DFT results

r2SCAN+rVV10 gives NaTl2CrCl6 (10-10) in P-3m1, #164 (11.9 Å film) a maximum spin magnetic moment on a single atom of 2.804 Bohr magnetons.
HSE06 gives Ba2Cu2CoO2Se2 in I4/mmm a maximum spin magnetic moment on a single atom of 2.620 Bohr magnetons.